Q: What does r2SCAN+rVV10 give for a neutral B interstitial in Al2B4N5As [R3] (48-atom cell, from the pure elements)?
A: The defect formation enthalpy ΔH_f is 2.49 eV.

Q: What does r2SCAN+rVV10 give for a neutral missing Hg atom (V_Hg) in HgSb2 [P-3m1, #164] (supercell size: 27 atoms, chemical potential limit: Sb-rich) (remark: doubtful: it includes the strain energy of another functional's geometry)?
A: The defect formation enthalpy ΔH_f is 0.43 eV.

Task: estimate the PBEsol result for neutral interstitial Li (Li_i) in SnSrLi2Se4 [I-42m, #121] (32-atom supercell, referenced to the pure elements).
Answer: defect formation enthalpy ΔH_f -0.11 eV

Task: estimate the HSE06 result for a neutral Cr-on-As antisite (Cr_As) (next to 3 Cr and 6 Ti) in CrTiAs [P-62m, #189] (27-atom supercell, referenced to the pure elements) (remark: doubtful: it includes the strain energy of another functional's geometry).
Answer: defect formation enthalpy ΔH_f 3.99 eV

Q: What does r2SCAN give for a neutral C interstitial in Ba2MgPd4Sb3 [P-4m2] (30-atom cell, from the pure elements)?
A: The defect formation enthalpy ΔH_f is 2.97 eV.

Task: estimate the vdW-DF3-opt1 result for neutral C at an interstitial site (C_i) in SnAg2Au9 [P4/mmm, #123] (24-atom supercell, referenced to the pure elements) (remark: doubtful: it includes the strain energy of another functional's geometry).
Answer: defect formation enthalpy ΔH_f 3.79 eV

Task: estimate the HSE06 result for a neutral C interstitial in Sc3Se [P1] (32-atom cell, Sc-rich) (remark: doubtful: it includes the strain energy of another functional's geometry).
Answer: defect formation enthalpy ΔH_f -0.57 eV

Q: What does r2SCAN give for neutral interstitial Bi (Bi_i) in Bi9La2Ca [P4/mmm, #123] (24-atom supercell, referenced to the pure elements)?
A: The defect formation enthalpy ΔH_f is 1.42 eV.